Calculations on ordered Cd<sub>0.6</sub>Mg<sub>0.4</sub>S<sub>0.6</sub>Se<sub>0.4</sub> (R3m) with PET-OMat-S (machine-learned potential) (remark: without LO-TO splitting) yield a top zone-centre optical mode of 364 cm-1.

Calculations on Mg2LaZn3 (P6/mmm) with PET-OMat-S (machine-learned potential) yield a C<sub>44</sub> of 36.60 GPa, a Poisson's ratio (Hill) of 0.247, a polycrystalline longitudinal elastic wave velocity v<sub>l</sub> of 4.332 km/s, a polycrystalline transverse sound velocity of 2.511 km/s and a Debye temperature derived from elastic moduli of 302.1 K.

Calculations on wurtzite GaAs (P63mc) with WC (remark: doubtful: it includes the strain energy of another functional's geometry) yield a ΔH<sub>f</sub> of -0.30 eV per atom. As measured, GaAs (cubic, F-43m) has a formation enthalpy of -72 kJ/mol.

With HSE, we obtain for In<sub>2</sub>Cs (Imma) a theoretical bandgap energy of 0.00 eV.

With LDA, we obtain for P2SSe2 (C2/m) a ΔH<sub>f</sub> of -0.07 eV per atom.

Calculations on IrCdNaH<sub>6</sub> (F-43m) (under 5 GPa pressure) with HISS+SOC yield a theoretical bandgap energy of 5.07 eV.

With HSE, we obtain for AlZnTa<sub>2</sub> (I4/mmm) (remark: doubtful) a mean Fermi speed of 5.765 10⁵ m/s.

With r²SCAN, we obtain for AcSr<sub>2</sub>NaTe<sub>2</sub>Se<sub>2</sub> (P2/m) (+3% uniaxial deformation along [010]) an atomic volume of 34.4 Å³/atom.

Calculations on CdBa<sub>2</sub>O<sub>3</sub> (P-3m1) with EV93 yield an average high-frequency dielectric constant of 4.662, a directionally averaged long-wavelength refractive index of 2.159 and a Δn (n<sub>e</sub> − n<sub>o</sub>) of -0.063.

With LDA, we obtain for InPd<sub>3</sub> (Pm-3m) (+0.75% (111) biaxial strain) an average DOS within approximately ±0.2 eV of the Fermi level of 0.814 states/eV per atom, a mean Fermi speed of 3.565 10⁵ m/s, an E<sub>strain</sub> of 1.615 meV/atom and a ⟨σ<sub>∥</sub>⟩ (tension positive) of 2.209 GPa.

With r²SCAN, we obtain for CuAu<sub>2</sub>FrSe<sub>2</sub> (C2/m) (+2% uniaxial deformation along [010]) a lattice parameter along the a axis of 9.103 Å, a cell parameter along the b axis of 6.688 Å, a unit cell dimension c of 6.460 Å, a crystallographic density D<sub>x</sub> of 7.137 g/cc, an average nearest-neighbor distance ⟨d<sub>NN</sub>⟩ of 2.584 Å and a d<sub>min</sub>(Fr–first shell) of 3.718 Å.

Calculations on wurtzite BeS (-1.5% (11-20) biaxial strain) with GGA-PBEsol yield an E<sub>strain</sub> of 4.768 meV/atom and a ⟨σ<sub>∥</sub>⟩ (tension positive) of -3.402 GPa.

Calculations on Hf<sub>2</sub>ZrSSe<sub>5</sub> (P3m1) (under 0.5 GPa pressure) with r²SCAN+rVV10 yield a lowest optical phonon frequency at Γ (imaginary shown as negative) of 19.79 cm-1.

With r²SCAN, we obtain for ordered BeCd<sub>0.5</sub>Hg<sub>0.5</sub>Te<sub>2</sub> (I-4) an atomic volume of 28.2 Å³/atom.

With r²SCAN+rVV10, we obtain for ordered Cd<sub>0.25</sub>Zn<sub>0.75</sub>Se<sub>0.25</sub>Te<sub>0.75</sub> (R3m) (remark: doubtful: it includes the strain energy of another functional's geometry) a ΔH<sub>f</sub> of -0.57 eV per atom.

With LDA, we obtain for L12 MnNi3 (Pm-3m) (-1.6% biaxial strain in the (001) plane) a net spin moment of 1.05 μB per atom. When unstrained MnNi3 (Cu3Au(L1_2) type, ordered, Pm-3m) is measured, the saturation moment per atom is 1.1 μB (extrapolated to 0 K, highest reported value).